DFT results

At the DD-r2SCAN + one-dimensional multiphonon theory with HSE06 coupling level, the point defect Rh_Sn in rutile tin dioxide [#136] (total magnetic moment 2 μB for q = +1 and 1 μB for q = 0) (remark: other routes probably dominate; depends on where the coupling is taken; such values missed their lab check badly, and real capture can be far faster) shows a direct NMP hole capture cross section, 300 K, charge state 0 of 1.3e-21 cm².

At the ωB97M-V//r2SCAN+rVV10 level, the reaction O-H* + Zr(NMe2)4 → O-Zr(NMe2)3* + HNMe2 (first ligand exchange) on hydroxylated monoclinic HfO2 (-111) with terminal OH, bridging OH and H2O densities of 2.3, 2.3 and 2.3 nm⁻² respectively (1.31 nm² surface cell) (remark: not checked against measurements; other bonds change too) shows a binding energy before reaction (negative if bound) of -1.69 eV, an energy of reaction between isolated reactants and isolated products of -2.21 eV and a reaction energy from separated reactants to adsorbed products, before desorption of -2.02 eV.